First-principles data

1. gaseous AuBr⁺, doublet, cation of: gold monobromide: ωB97X-D3(BJ) net atomic charge of gold in the Hirshfeld scheme 0.64 e, net atomic charge of bromine in the Hirshfeld scheme 0.36 e, Hirshfeld atomic spin population of gold 0.13, Hirshfeld atomic spin population of bromine 0.87
2. gaseous AuMe(PH3), name: methyl(phosphine)gold: ωB97X-D3(BJ) net atomic charge of gold in the Hirshfeld scheme 0.10 e, Hirshfeld charge of the methyl ligand -0.28 e, sum of Hirshfeld atomic charges over the phosphine ligand 0.18 e
3. gaseous AuF3⁻, doublet, anion of: gold trifluoride: ωB97X-D3(BJ) net atomic charge of gold in the Hirshfeld scheme 0.35 e, min. signed Hirshfeld charge on one F atom -0.45 e, most positive Hirshfeld charge on a single F atom -0.44 e, Hirshfeld atomic spin population of gold 0.64, least positive Hirshfeld spin population of any fluorine atom 0.05, maximum Hirshfeld spin population on a single F atom 0.26
4. gaseous AuCl(CNMe)⁻, doublet, anion of: chloro(methyl isocyanide)gold: ωB97X-D3(BJ) net atomic charge of gold in the Hirshfeld scheme 0.03 e, net atomic charge of chlorine in the Hirshfeld scheme -0.53 e, Hirshfeld charge on the methyl isocyanide ligand -0.51 e, Hirshfeld atomic spin population of gold 0.16, Hirshfeld atomic spin population of chlorine 0.03, Hirshfeld spin population on the methyl isocyanide ligand 0.81
5. gaseous AuMe3⁻, doublet, anion of: trimethylgold: ωB97X-D3(BJ) net atomic charge of gold in the Hirshfeld scheme 0.14 e, least positive Hirshfeld charge on one methyl ligand -0.42 e, highest Hirshfeld charge on any one methyl ligand -0.29 e, Hirshfeld atomic spin population of gold 0.47, minimum Hirshfeld spin population of an individual coordinated methyl group 0.06, maximum Hirshfeld spin population on a single CH3 ligand 0.42
6. gaseous AuMe3(PMe3)⁻, doublet, in loosely held pieces, anion of: trimethyl(trimethylphosphine)gold: ωB97X-D3(BJ) (remark: the ion is at best metastable) net atomic charge of gold in the Hirshfeld scheme 0.19 e, Hirshfeld atomic spin population of gold 0.45
7. gaseous AuCl⁺, doublet, cation of: gold monochloride: ωB97X-D3(BJ) net atomic charge of gold in the Hirshfeld scheme 0.72 e, net atomic charge of chlorine in the Hirshfeld scheme 0.28 e, Hirshfeld atomic spin population of gold 0.18, Hirshfeld atomic spin population of chlorine 0.82
8. gaseous AuCl2⁻, singlet, anion of: gold dichloride: ωB97X-D3(BJ) net atomic charge of gold in the Hirshfeld scheme -0.01 e, net charge on each Cl atom from Hirshfeld population analysis -0.50 e